{"compound": "A-lanthanum oxide", "system": "nearest-neighbor N_O–V_La pair, +1 charge state, spin-1/2, at the O site with 4 La neighbors at an average distance of 2.39 Å, near-C1 symmetry", "method": "r²SCAN on HSE06 geometries", "net unpaired spin on all lanthanum atoms combined [electrons]": 0.03, "net unpaired spin on all nitrogen atoms combined [electrons]": 0.64, "net unpaired spin on all oxygen atoms combined [electrons]": 0.33}